Calculated properties

r²SCAN run on Sr₂ScO₃F (P4/nmm) finished: mean electron mass = 0.51 electron masses
r²SCAN run on CaYAgZn (P4mm) finished: plasma frequency = 3.81 eV, rms Fermi velocity = 4.66 ×10⁵ m/s, resistivity times mean free path = 16.7 ×10⁻¹⁶ Ω m², lowest plasma frequency = 3.26 eV, highest plasma frequency = 4.06 eV, resistivity times mean free path along best axis = 15.2 ×10⁻¹⁶ Ω m²
r2SCAN+rVV10 run on C₆H₁₂N₂O₄Pd (P1̄) finished: elastic constant (C24) = -1.3 GPa, elastic constant (C25) = 0.8 GPa, elastic constant (C26) = -3.9 GPa, elastic constant (C34) = -9.8 GPa, elastic constant (C35) = 0.3 GPa, elastic constant (C36) = 2.7 GPa
r²SCAN run on LaCu2Ag2 (I4/mmm) finished: interband ε2 (3 eV) = 9.1, interband ε2 (5 eV) = 4.7